DFT results

r²SCAN predicts that Hf3PaLi4S8 (space group R-3m) has a Pa 6d orbital occupancy per atom of 2.9, a Pa 5f orbital occupancy per atom of 1.8, a band center ε_5f − EF of occupied Pa states of -1.70 eV, a Hf 5d orbital occupancy per atom of 2.9, a S 3p orbital occupancy per atom of 4.7 and a band center ε_3p − EF of occupied S states of -4.72 eV.
r²SCAN predicts that Ga3Ti2Sc4N3 (space group C2/c) has a Ga 4p orbital occupancy per atom of 2.4, a band center ε_4p − EF of occupied Ga states of -2.39 eV, a N 2p orbital occupancy per atom of 4.2 and a band center ε_2p − EF of occupied N states of -4.56 eV.
r2SCAN+rVV10 predicts that Sn2AuCuSe4 (space group Fmm2) has a Cu 3d orbital occupancy per atom of 9.7, a band center ε_3d − EF of occupied Cu states of -2.33 eV, an Au 5d orbital occupancy per atom of 9.6, a band center ε_5d − EF of occupied Au states of -3.70 eV, a Sn 5s orbital occupancy per atom of 1.7 and a band center ε_5s − EF of occupied Sn states of -6.52 eV.
r2SCAN+U predicts that CeIn3Cl6 (space group P21/c) has a Ce 5d orbital occupancy per atom of 1.5, a Ce 4f orbital occupancy per atom of 1.2, an occupied Ce 4f band centre relative to the VBM of -0.18 eV, an In 5s orbital occupancy per atom of 1.9, an occupied In 5s band centre relative to the VBM of -2.50 eV and an In 5p orbital occupancy per atom of 0.7.
r²SCAN gives Ga4Mg2Sr (space group Immm) a Ga 4s orbital occupancy per atom of 1.2, a band center ε_4s − EF of occupied Ga states of -6.40 eV, a Ga 4p orbital occupancy per atom of 2.8 and a band center ε_4p − EF of occupied Ga states of -2.32 eV.
r²SCAN gives In4AgPdSr2 (space group Amm2) a Pd 4d orbital occupancy per atom of 9.4, a band center ε_4d − EF of occupied Pd states of -3.06 eV, an Ag 4d orbital occupancy per atom of 9.8, a band center ε_4d − EF of occupied Ag states of -5.38 eV, an In 5s orbital occupancy per atom of 1.3 and a band center ε_5s − EF of occupied In states of -5.50 eV.
r²SCAN predicts that PbSr2F8 (space group Cm) has a Pb 6s orbital occupancy per atom of 0.8, an occupied Pb 6s band centre relative to the VBM of -6.58 eV, a Pb 6p orbital occupancy per atom of 0.7, an occupied Pb 6p band centre relative to the VBM of -3.47 eV, a F 2p orbital occupancy per atom of 5.6 and an occupied F 2p band centre relative to the VBM of -1.51 eV.
r2SCAN+U+rVV10 predicts that CuAgBr3 (space group C2/c) has an Ag 4d orbital occupancy per atom of 9.7, a band center ε_4d − EF of occupied Ag states of -3.07 eV, a Cu 3d orbital occupancy per atom of 9.7, a band center ε_3d − EF of occupied Cu states of -2.24 eV, a Br 4p orbital occupancy per atom of 5.4 and a band center ε_4p − EF of occupied Br states of -2.67 eV.
r2SCAN+U predicts that MoTaZn2O6 (space group P21/m) has an O 2p orbital occupancy per atom of 5.1 and an occupied O 2p band centre relative to the VBM of -3.98 eV.
r²SCAN gives ZnAg14Sb (space group Amm2) an Ag 4d orbital occupancy per atom of 9.9, a band center ε_4d − EF of occupied Ag states of -4.83 eV, a Zn 3d orbital occupancy per atom of 10, a band center ε_3d − EF of occupied Zn states of -7.77 eV, a Sb 5s orbital occupancy per atom of 1.8 and a band center ε_5s − EF of occupied Sb states of -9.70 eV.
r²SCAN predicts that Pt2NiFe (space group P4/mmm) has a Fe 3d orbital occupancy per atom of 6.5, a band center ε_3d − EF of occupied Fe states of -3.37 eV, a Ni 3d orbital occupancy per atom of 8.7, a band center ε_3d − EF of occupied Ni states of -1.96 eV, a Pt 5d orbital occupancy per atom of 9.0 and a band center ε_5d − EF of occupied Pt states of -3.75 eV.
r2SCAN+rVV10 predicts that CuLaBaTe2S (space group Cmcm) has a Ba 5p orbital occupancy per atom of 6.0, an occupied Ba 5p band centre relative to the VBM of -13.17 eV, a La 5d orbital occupancy per atom of 2.0, a La 4f orbital occupancy per atom of 0.2, an occupied La 4f band centre relative to the VBM of -1.36 eV and a Cu 3d orbital occupancy per atom of 9.8.
r2SCAN+rVV10 predicts that LiBrO3 (space group P21) has a Br 4p orbital occupancy per atom of 2.5, an occupied Br 4p band centre relative to the VBM of -5.79 eV, an O 2p orbital occupancy per atom of 4.8 and an occupied O 2p band centre relative to the VBM of -2.01 eV.
r2SCAN+rVV10 gives C9H9Cl3 (space group P-1) a C 2p orbital occupancy per atom of 3.1, a H 1s orbital occupancy per atom of 0.7, an occupied H 1s band centre relative to the VBM of -4.93 eV, a Cl 3p orbital occupancy per atom of 5.1 and an occupied Cl 3p band centre relative to the VBM of -3.12 eV.
r²SCAN predicts that KBrO3 (space group R3m) has a K 3p orbital occupancy per atom of 6.0, an occupied K 3p band centre relative to the VBM of -11.29 eV, a Br 4p orbital occupancy per atom of 2.4, an occupied Br 4p band centre relative to the VBM of -5.87 eV, an O 2p orbital occupancy per atom of 4.8 and an occupied O 2p band centre relative to the VBM of -2.09 eV.
r²SCAN predicts that phase Egg (AlSiO4H) has an O 2p orbital occupancy per atom of 5.1 and an occupied O 2p band centre relative to the VBM of -3.27 eV.
r²SCAN gives InRu2Sc3 (space group P4/mmm) a Sc 3d orbital occupancy per atom of 1.8, a band center ε_3d − EF of occupied Sc states of -1.89 eV, a Ru 4d orbital occupancy per atom of 7.5, a band center ε_4d − EF of occupied Ru states of -1.95 eV, an In 5s orbital occupancy per atom of 1.2 and a band center ε_5s − EF of occupied In states of -5.84 eV.
r²SCAN gives BiAl2Au8 (space group C2/m) a Bi 6p orbital occupancy per atom of 3.3 and a band center ε_6p − EF of occupied Bi states of -3.65 eV.
r2SCAN+rVV10 predicts that C15H8Co2MoO8 (space group P-1) has a C 2p orbital occupancy per atom of 2.5, an occupied C 2p band centre relative to the VBM of -5.51 eV, an O 2p orbital occupancy per atom of 4.4 and an occupied O 2p band centre relative to the VBM of -6.51 eV.
r²SCAN predicts that BiZr2P (space group R3m) has a Zr 4d orbital occupancy per atom of 3.2, a band center ε_4d − EF of occupied Zr states of -2.67 eV, a Bi 6s orbital occupancy per atom of 1.6, a band center ε_6s − EF of occupied Bi states of -11.22 eV, a Bi 6p orbital occupancy per atom of 3.6 and a band center ε_6p − EF of occupied Bi states of -2.80 eV.
r2SCAN+rVV10 predicts that LaGeSb (space group Cmcm) has a Ge 4p orbital occupancy per atom of 2.7, a band center ε_4p − EF of occupied Ge states of -2.28 eV, a Sb 5s orbital occupancy per atom of 1.6, a band center ε_5s − EF of occupied Sb states of -9.23 eV, a Sb 5p orbital occupancy per atom of 3.3 and a band center ε_5p − EF of occupied Sb states of -2.82 eV.
r²SCAN predicts that Pd5YGe (space group P4/mmm) has an Y 4d orbital occupancy per atom of 2.0, a band center ε_4d − EF of occupied Y states of -2.84 eV, a Pd 4d orbital occupancy per atom of 9.3, a band center ε_4d − EF of occupied Pd states of -3.00 eV, a Ge 4s orbital occupancy per atom of 1.4 and a band center ε_4s − EF of occupied Ge states of -9.52 eV.
r²SCAN predicts that Zn8Fe4Hf (space group I4/mmm) has a Hf 5d orbital occupancy per atom of 3.6, a band center ε_5d − EF of occupied Hf states of -2.20 eV, a Fe 3d orbital occupancy per atom of 6.9, a band center ε_3d − EF of occupied Fe states of -2.60 eV, a Zn 3d orbital occupancy per atom of 10 and a band center ε_3d − EF of occupied Zn states of -7.50 eV.
r2SCAN+rVV10 gives Sr2LaInO (space group P4/mmm) a La 5d orbital occupancy per atom of 2.1, a band center ε_5d − EF of occupied La states of -1.93 eV, a La 4f orbital occupancy per atom of 0.2, a band center ε_4f − EF of occupied La states of -2.38 eV, an In 5s orbital occupancy per atom of 1.4 and a band center ε_5s − EF of occupied In states of -5.06 eV.
r²SCAN predicts that Zn11IrZr (space group C2/m) has a Zr 4d orbital occupancy per atom of 3.7, a band center ε_4d − EF of occupied Zr states of -1.92 eV, an Ir 5d orbital occupancy per atom of 8.6, a band center ε_5d − EF of occupied Ir states of -2.93 eV, a Zn 3d orbital occupancy per atom of 10 and a band center ε_3d − EF of occupied Zn states of -7.74 eV.
r²SCAN gives Al3In2FeY3 (space group P-62m) an Y 4d orbital occupancy per atom of 2.1, a band center ε_4d − EF of occupied Y states of -1.99 eV, a Fe 3d orbital occupancy per atom of 6.7, a band center ε_3d − EF of occupied Fe states of -2.35 eV, an In 5s orbital occupancy per atom of 1.0 and a band center ε_5s − EF of occupied In states of -6.07 eV.
r²SCAN predicts that VNb5Sb2 (space group P-4m2) has a Nb 4d orbital occupancy per atom of 4.4, a band center ε_4d − EF of occupied Nb states of -1.94 eV, a V 3d orbital occupancy per atom of 3.9, a band center ε_3d − EF of occupied V states of -1.22 eV, a Sb 5s orbital occupancy per atom of 1.3 and a band center ε_5s − EF of occupied Sb states of -10.63 eV.
r²SCAN predicts that Ta4Nb3W (space group Pmna) has a Ta 5d orbital occupancy per atom of 4.0, a band center ε_5d − EF of occupied Ta states of -1.76 eV, a Nb 4d orbital occupancy per atom of 4.3, a band center ε_4d − EF of occupied Nb states of -1.76 eV, a W 5d orbital occupancy per atom of 4.9 and a band center ε_5d − EF of occupied W states of -1.93 eV.
r2SCAN+rVV10 predicts that C18H15Cl3PSb (space group P-1) has a C 2p orbital occupancy per atom of 3.1, a Sb 5s orbital occupancy per atom of 1.9, an occupied Sb 5s band centre relative to the VBM of -7.48 eV, a Sb 5p orbital occupancy per atom of 2.2, a P 3p orbital occupancy per atom of 2.8 and a H 1s orbital occupancy per atom of 0.7.
r²SCAN predicts that InHf2N (space group R-3m) has a N 2p orbital occupancy per atom of 4.0 and a band center ε_2p − EF of occupied N states of -6.02 eV.
r²SCAN predicts that Ca4MgZn3 (space group R-3m) has a Zn 3d orbital occupancy per atom of 10 and a band center ε_3d − EF of occupied Zn states of -7.11 eV.
r²SCAN gives Re2U2C3 (space group C2/m) a U 6d orbital occupancy per atom of 2.7, a U 5f orbital occupancy per atom of 2.8, a band center ε_5f − EF of occupied U states of -1.01 eV, a Re 5d orbital occupancy per atom of 5.4, a band center ε_5d − EF of occupied Re states of -3.80 eV and a C 2p orbital occupancy per atom of 3.0.